Calculated properties

ZnTi3N2 (P63/mmc) by DFT-r2SCAN => density 5.53 g/cm³, energy above competing phases 43 meV/atom, cohesive energy 5.58 eV/atom, states at Fermi level 0.38 per eV per atom
rhombohedral B6Pt3Ti2 (R-3m), ISPIN = 1 by DFT-r2SCAN => volume 10.1 Å³/atom
orthorhombic K2P2Pd (Cmcm) by DFT-HSE06 => calculated band gap 1.78 eV
tetragonal AuK2O4Ta (P4/mmm) by DFT-r2SCAN => magnetic moment 0.00 μB/atom
double perovskite La2NiO6Ti by DFT-r2SCAN => magnetic moment 0.00 μB/atom
rhombohedral Ge2Te3Tl2 (R-3m) by DFT-r2SCAN => formation energy -0.13 eV/atom
monoclinic tantalum diarsenide(10-1) surface (C2/m) by DFT-r2SCAN => surface energy 1.13 J/m2
orthorhombic Fe2P2Th (Pnma) by r²SCAN+rVV10 => shear modulus 126 GPa, Young's modulus 310 GPa
V6CN (P-1) by DFT-r2SCAN => formation energy -0.59 eV/atom
MnWO4 (Cmcm) by r²SCAN+U => magnetic moment 0.00 μB/atom
monoclinic N4Yb4Zr (C2/m) by DFT-r2SCAN (remark: the magnetic order is undecided) => magnetic moment 0.24 μB/atom
orthorhombic Co2Si2Zr (Pbcm) by DFT-r2SCAN => magnetic moment 0.16 μB/atom
trigonal AuBN2Pd2Ti3 (P3m1) by DFT-r2SCAN => calculated band gap 0.00 eV
palmierite-type Ba3Nb2O8(10-11) surface (R-3m) by DD-RSH-CAM, as a correction to r²SCAN+rVV10 (remark: about 1.4 eV more on a face of like energy) => ionisation energy by DD-RSH-CAM 6.76 eV, electron affinity by DD-RSH-CAM -0.93 eV
NdAgCl4 (P4/nbm) by DFT-HSE06 (remark: 4f levels left out) => calculated band gap 4.78 eV
Lu2AgZn (Fm-3m), neutral Zn vacancy, Zn-rich by DFT-r2SCAN => formation energy 1.52 eV